Task: estimate the ωB97X-D3(BJ) result for gaseous Rh(Me-amd)(CO)2⁻ (doublet, anion of: dicarbonyl(N,N'-dimethylacetamidinato)rhodium).
Answer: N–Rh–N angle 59 degrees